Mn2SrP2 (space group I4/mmm, No. 139); r2SCAN meta-GGA; mean local plus induced spin moment per Mn atom: 4.21 μ_B
UKH2Br8 (space group P-1, No. 2); r2SCAN+rVV10; first-neighbor distance r(H–Br): 1.45 Å; first-neighbor distance r(U–Br): 2.68 Å; first-neighbor distance r(K–Br): 3.25 Å
LaSbO3 (space group P21/m); r2SCAN+rVV10 shifted to the HSE06 gap; 589 nm index of refraction with vibration direction nearly normal to (001): 2.24; refractive index at 589 nm in a direction 4° from the a axis: 2.42; index of refraction along b at a wavelength of 589 nm: 2.68
SrNaAsO4 (space group Pnma, No. 62); r2SCAN meta-GGA; electron m* (∥ c): 0.46 m₀; electron effective mass along a: 0.48 m₀; effective mass of electrons along the crystallographic b axis: 0.52 m₀
C16H11ClO2 (space group P-1, No. 2); r2SCAN+rVV10; theoretical direct band gap: 2.92 eV
FeAg2GeSe4 (space group Pmn21, No. 31); r2SCAN meta-GGA; c-axis hole effective mass: 1.3 m₀; effective mass of holes in the a direction: 3.8 m₀; m*h,b: 23 m₀
ScYSb2 (space group Pmmn, No. 59); HSE06 hybrid DFT; theoretical electronic band gap: 0.00 eV
Zn2MgSc3 (space group P4/mmm, No. 123); r2SCAN meta-GGA; formation energy: -0.28 eV per atom
In3Al (space group P4/mmm); r2SCAN meta-GGA; ⟨V_Bader⟩(In): 25.4 Å^3; ⟨V_Bader⟩(Al): 19.4 Å^3
Ca2N2Se (space group P-1, No. 2); r2SCAN meta-GGA; elastic tensor component C24: 3.1 GPa; elastic tensor component C25: -0.2 GPa; elastic tensor component C26: -1.0 GPa; elastic tensor component C34: -5.3 GPa; elastic tensor component C35: 11.8 GPa; elastic tensor component C36: -5.3 GPa
Np2Se5 (space group P42/nmc, No. 137); r2SCAN meta-GGA; density: 8.77 g/cc
AuCu3La2 (space group Fmmm, No. 69); r2SCAN meta-GGA; Re(ε) at 633 nm: -11; absorptive part ε2 of the complex permittivity for 633 nm light: 6.7
NaCaGeO4H (space group P21, No. 4); r2SCAN meta-GGA; number of electrons in occupied 4s states per Ge atom: 0.5; centre of gravity of the occupied Ge 4s states with respect to the top of the valence band: -6.21 eV; number of electrons in occupied 4p states per Ge atom: 1.0; centre of gravity of the occupied Ge 4p states with respect to the top of the valence band: -3.10 eV; number of electrons in occupied 2p states per O atom: 5.2; centre of gravity of the occupied O 2p states with respect to the top of the valence band: -1.61 eV
NiY6Br10 (space group P-1, No. 2); HSE06 hybrid DFT; theoretical electronic band gap: 0.85 eV
Tl2ZnNp3O12 (space group C2/m); r2SCAN meta-GGA; N(EF) with SOC: 0.51 per eV per atom
PtRh6Ni (space group C2/m, No. 12); r2SCAN + SOC; orbital magnetic moment of nickel with spins along [1 0 0.47]: 0.061 μ_B; Ni orbital moment for magnetization along the b axis: 0.059 μ_B